Compound, Space group, System, Functional, Remark, Result
Hf4S5TeSe2, "Cm, monoclinic", -, SCAN, doubtful: the gap is so narrow that the bands may be inverted, effective mass of electrons 0.27 mₑ
TiCrN2, "P4/mmm, tetragonal", -2.4% biaxial strain in the (110) plane, PBEsol, -, magnetic moment 0.58 μB/atom